Co2Fe3Ni7 (C2) by MEAM (force field) -> bulk modulus B 196 GPa
SrYBS4 (P21/m), neutral B vacancy, 28-atom cell by GGA-PBEsol -> computed maximum bandgap in the neighbourhood of the Fermi energy 1.523 eV, computed energy gap between occupied and unoccupied states 0.000 eV
PbSnSe2, sheet by HSEsol (remark: doubtful) -> ionization potential (IP) 6.03 eV
FePt5Zn4(101) (P4/mmm), 11.1 Å thick film by HSE12 -> WF 4.20 eV
Rh2ScSi(100) (I4/mmm), 8.2 Å thick film by optB88-vdW -> WF 4.16 eV
Au3Zn (P-6m2) by SevenNet-0 (machine-learned potential) -> softest optical mode frequency at q = 0 (negative if unstable) 34.71 cm^-1
W2Mo3S9Se (Cm) by r2SCAN+D3(BJ) -> average interlayer distance d 6.213 Å
L21 AlCo2Zr(110), 10.6 Å thick film by rVV10 (remark: doubtful: it includes the strain energy of another functional's geometry) -> specific surface energy 2.08 J m⁻²
B2Co2O5 (P-1), N on the O site (site 5 of 5), substitution level 1/20 by r2SCANh -> computed maximum bandgap in the neighbourhood of the Fermi energy 2.014 eV, computed energy gap between occupied and unoccupied states 2.014 eV, total spin magnetic moment of the cell 25 μB, highest spin magnetic moment among all atomic sites 2.803 μB
rock-salt HfC (Fm-3m), Sb substituting for Hf, 1 in 16 by LDA -> DOS within ~0.4 eV of EF 0.181 states/eV per atom
BaKSb(110) (F-43m), 14.4 Å thick film by HISS -> EA 2.02 eV
Ge2Ir2U(100) (P4/nmm), 8.3 Å thick film by LDA (remark: not the ground state) -> WF 4.49 eV
FrTe2V (C2/c) by GGA-PBEsol -> computed energy gap 0.00 eV
AuGa4Pd3Sr2 (P-4m2), neutral Sr-site vacancy, 30-atom supercell by HSE -> DOS within ~0.4 eV of EF 0.399 states/eV per atom
Pd2Te, (001) surface slab, ~12 Å thick, outermost Pd replaced by Ni by GGA-PBEsol -> average nearest-neighbor distance 2.583 Å, thickness between the outermost atoms 10.10 Å, nearest-neighbour separation between a substitutional atom and the host film 2.486 Å
La5IrGa2 (Pbam), (010) surface, 12.1 Å film by GGA-PBEsol -> WF 2.71 eV
Rb2Te5 (C2/m), (110) surface, 20.2 Å film by optB88-vdW -> ionization potential (IP) 3.63 eV
IrCo2Ni2Al5 (P4mm), (110) surface, 4.1 Å film by r2SCAN+rVV10 (remark: doubtful) -> DOS within ~0.2 eV of EF 0.541 states/eV per atom
AuCsSe2Te(001) (C2/c), 14.5 Å thick film by PBEsol+D3 -> computed direct band gap 1.400 eV
AsIn3S2 (Immm), neutral S-site vacancy, 30-atom supercell by r2SCAN+SOC -> DOS within ~0.4 eV of EF 0.258 states/eV per atom
TiMnRh2 (P4/mmm) by GGA-PBEsol -> DOS within ~0.2 eV of EF 0.380 states/eV per atom, Fermi-surface average of vF 2.922 10⁵ m/s, spin polarisation of the electronic states near the Fermi level 4.52 %, arithmetic mean of the Voigt and Reuss shear moduli 80.18 GPa, Hill-averaged Young's modulus 211.9 GPa, elastic stiffness coefficient c11 280.2 GPa
Cl2SSnZn (Cmcm) by evGW0@r2SCAN -> computed energy gap 3.77 eV
MgSiO3 post-perovskite (Cmcm), Se substituting for Mg, 1 in 6 by optB86b-vdW (remark: doubtful: it includes the strain energy of another functional's geometry) -> substitution energy E_sub 8.84 eV
Al8CoCuRu6 (P4/mmm), neutral Ru-site vacancy (site 1 of 4), 32-atom supercell by GGA-PBEsol -> DOS within ~0.4 eV of EF 0.603 states/eV per atom